orthorhombic potassium manganese oxide (K₂MnO₃) (space group Cmcm), (311) slab; r2SCAN+U; surface energy σ: 0.56 J/m²
monoclinic PbI₂Cl₂ (space group C2/c), (110) slab; r2SCAN+rVV10 (remark: perhaps lowered by a distortion); surface energy σ: 0.14 J/m²
rhombohedral cesium gold arsenide (Cs₃Au₃As₂) (space group R3̄m), (0001) slab; r2SCAN meta-GGA; surface energy σ: 0.19 J/m²
Fe5Al8 (space group I-43m), (111) surface; r2SCAN meta-GGA; surface energy σ: 1.77 J/m²
delafossite CuFeO₂ (space group R3̄m), (011̄2) slab; r2SCAN+U; surface energy σ: 0.77 J/m²
monoclinic FeCo₄Ga intermetallic (space group C2/m), (112̄) slab; r2SCAN meta-GGA; surface energy σ: 2.15 J/m²
chalcopyrite LiInSe₂, (211) slab; r2SCAN meta-GGA; surface energy σ: 0.58 J/m²
rhombohedral lithium iron rhodium oxide (LiFe₂Rh₃O₈) (space group R3m), (112̄0) slab; r2SCAN+U; surface energy σ: 1.63 J/m²
monoclinic silver cadmium aluminum telluride (AgCdAlTe₃) (space group Cm), (010) slab; r2SCAN+rVV10; surface energy σ: 0.37 J/m²
Dy4Mg3Co2 (space group P2/m), (20-1) surface; r2SCAN meta-GGA; surface energy σ: 0.92 J/m²
KZnSb (space group P-6m2), (11-22) surface; r2SCAN meta-GGA; surface energy σ: 0.40 J/m²
cubic CaCuBi intermetallic (space group F4̄3m), (110) slab; r2SCAN meta-GGA; surface energy σ: 0.76 J/m²
pyrite-type MgTe₂, (201) slab; r2SCAN+rVV10; surface energy σ: 0.56 J/m²
infinite-layer SrFeO₂ (space group P4/mmm), (001) slab; r2SCAN meta-GGA; surface energy σ: 1.17 J/m²
Cd2Sn2As3P (space group C2), (40-1) surface; r2SCAN+rVV10; surface energy σ: 0.80 J/m²
L21 Co₂MnSn, (331) slab; DFT (PBEsol); surface energy σ: 2.22 J/m²